Relaxed structures from a DFT study of In on Ga's site next to In on Ga's site in Ga2O3 (C2/m); on the Ga site with 6 O at 1.94 to 2.07 Å

They can include metastable forms, forms that only their symmetry keeps from distorting, and reference structures, such as a clean host or a free molecule. Many lattices were held, and may come from another functional. Learned potentials proposed many of the starting structures, and made any amorphous part.

A supercell with the defect (66 Ga, 2 In and 102 O atoms), relaxed in r2SCAN:
170
Lattice="-3.3507 -4.5598 -11.2842 -1.3888 -12.1593 5.641 -10.8679 6.0797 -5.6454" pbc="T T T"
Ga -13.511 1.515 -15.267
O -13.029 -4.568 -13.5
O -13.058 -1.516 -13.496
O -13.04 1.519 -13.494
Ga -10.174 -3.047 -12.957
Ga -10.182 -0.015 -12.955
O -9.171 -4.56 -12.667
O -9.183 -1.53 -12.66
Ga -13.399 -6.082 -12.338
Ga -13.385 -3.048 -12.344
Ga -13.403 0.003 -12.331
O -11.506 -6.091 -11.652
O -11.509 -3.045 -11.657
O -5.381 -4.559 -11.641
O -11.515 -0.005 -11.649
O -13.55 -1.535 -10.952
O -13.566 -7.605 -10.938
O -7.431 -6.073 -10.938
O -13.566 -4.566 -10.943
O -7.441 -3.047 -10.93
Ga -11.702 -10.652 -10.25
Ga -11.688 -4.549 -10.26
Ga -11.677 -1.512 -10.256
Ga -11.686 -7.599 -10.241
Ga -5.548 -6.082 -10.236
Ga -5.54 -3.045 -10.246
Ga -11.679 1.521 -10.245
O -9.771 -7.599 -9.862
O -3.644 -6.081 -9.909
O -9.79 -4.538 -9.95
O -9.782 -1.509 -9.926
O -9.784 1.512 -9.912
Ga -8.794 -9.154 -9.666
Ga -8.786 -6.048 -9.666
Ga -8.785 -3.027 -9.636
Ga -8.777 0.001 -9.623
O -12.059 -12.164 -9.082
O -12.076 -9.138 -9.11
O -5.913 -7.602 -9.073
O -12.071 -6.062 -9.115
O -5.889 -4.556 -9.094
O -12.062 -3.026 -9.099
O -5.906 -1.538 -9.08
O -12.064 0.004 -9.091
O -12.047 3.04 -9.08
O -8.266 -9.288 -7.927
O -8.25 -5.926 -7.922
O -8.335 -2.985 -7.864
O -8.311 0.016 -7.85
O -8.316 -12.199 -7.845
Ga -5.438 -10.652 -7.306
Ga -11.645 -9.158 -7.333
Ga -5.377 -7.62 -7.318
Ga -11.65 -6.042 -7.333
Ga -5.44 -4.544 -7.323
Ga -11.596 -3.017 -7.322
Ga -5.442 -1.521 -7.307
Ga -11.592 0.012 -7.316
Ga -11.575 3.042 -7.307
O -10.738 -7.6 -7.076
O -10.609 -4.544 -7.05
O -4.437 -12.167 -7.014
O -10.59 -10.644 -7.03
O -4.414 -9.15 -7.024
O -4.45 -6.065 -6.999
O -4.436 -3.032 -7.017
O -10.594 -1.503 -7.027
O -10.585 1.521 -7.018
O -10.576 4.559 -7.022
Ga -8.664 -13.704 -6.682
Ga -8.672 -10.699 -6.679
In -8.694 -7.613 -6.745
Ga -8.697 -4.488 -6.709
Ga -2.541 -3.042 -6.684
Ga -8.685 -1.489 -6.689
Ga -8.677 1.525 -6.685
O -6.767 -13.694 -5.996
O -6.759 -10.684 -5.989
O -12.922 -9.132 -5.989
O -6.675 -7.708 -5.988
O -12.926 -6.064 -5.982
O -6.784 -4.444 -6.04
O -6.776 -1.489 -6.004
O -6.778 1.527 -6
O -8.83 -12.19 -5.284
O -8.823 -9.235 -5.25
O -8.931 -5.971 -5.303
O -2.685 -4.548 -5.299
O -8.847 -2.995 -5.301
O -2.703 -1.517 -5.281
O -8.84 0.014 -5.292
O -8.837 3.038 -5.29
Ga -6.925 -12.19 -4.597
Ga -6.908 -9.191 -4.581
Ga -13.073 -7.602 -4.601
Ga -6.935 -2.98 -4.611
Ga -6.942 0.025 -4.607
Ga -6.953 3.042 -4.598
In -6.913 -6.067 -4.545
O -5.021 -15.202 -4.269
O -5.015 -12.177 -4.262
O -11.158 -7.614 -4.29
O -11.193 -4.531 -4.265
O -5.018 -3.036 -4.26
O -11.168 -1.514 -4.275
O -5.035 0.009 -4.27
O -11.167 1.522 -4.273
O -4.997 -9.135 -4.238
O -4.868 -6.079 -4.213
Ga -4.016 -13.691 -3.971
Ga -4.011 -10.664 -3.969
Ga -10.166 -9.136 -3.968
Ga -3.956 -7.638 -3.953
Ga -10.229 -6.06 -3.973
Ga -3.962 -4.521 -3.953
Ga -10.167 -3.029 -3.986
Ga -4.037 -1.506 -3.977
Ga -10.173 0.003 -3.982
Ga -10.167 3.038 -3.987
O -7.272 -10.694 -3.423
O -7.358 -7.754 -3.366
O -7.342 -4.392 -3.362
O -7.292 -1.481 -3.445
O -7.309 1.529 -3.441
O -3.543 -13.684 -2.197
O -3.546 -10.653 -2.191
O -9.718 -9.124 -2.196
O -3.534 -7.618 -2.172
O -9.695 -6.078 -2.216
O -3.532 -4.542 -2.177
O -9.709 -3.037 -2.21
O -3.549 -1.516 -2.209
O -3.557 1.511 -2.204
Ga -6.821 -10.652 -1.651
Ga -6.823 -1.515 -1.674
Ga -6.821 -7.63 -1.622
Ga -6.813 -4.524 -1.622
O -5.826 -12.171 -1.361
O -5.836 -6.079 -1.428
O -11.958 -4.564 -1.377
O -5.817 -9.141 -1.34
O -5.811 -3.014 -1.325
Ga -10.06 -7.599 -1.055
Ga -10.051 -4.556 -1.054
Ga -3.93 -12.167 -1.034
Ga -3.919 -9.131 -1.028
Ga -3.922 -6.081 -1.047
Ga -3.905 -3.027 -1.038
Ga -3.914 -0.004 -1.049
O -8.177 -7.606 -0.351
O -2.041 -6.075 -0.351
O -2.041 -9.114 -0.345
O -8.163 -4.558 -0.348
O -2.029 -3.032 -0.343
O -10.228 -6.089 0.338
O -4.094 -4.562 0.344
O -4.099 -10.634 0.368
O -4.101 -7.59 0.363
Ga -2.206 -7.599 1.047
Ga -2.207 -4.565 1.05
Ga -2.223 -10.63 1.057
O -6.444 -6.106 1.319
O -6.437 -9.12 1.378
Ga -5.433 -10.632 1.67
Ga -5.433 -7.606 1.669
O -2.55 -12.163 2.207
O -2.579 -9.111 2.212
O -2.547 -6.084 2.204
Ga -2.091 -12.16 3.98
Ga -2.083 -9.123 3.979
